Computed values

* Sr₂LaTaO₆ (C2/m, No. 12), in the unit cell of Ba₂LaTaO₆: HSE12 calculated bandgap energy 5.50 eV
* AgHfPO5 (C2/c): r2SCAN (remark: doubtful) directional harmonic mean hole mass ⟨1/mh*⟩⁻¹ 5.471 m₀
* BaLuAgSe₃ (Cmcm, No. 63): r2SCAN formation energy from the elements -1.75 eV/atom
* La2IrGaSb (P4/mmm): PBEsol mean atomic volume 28.4 A^3/atom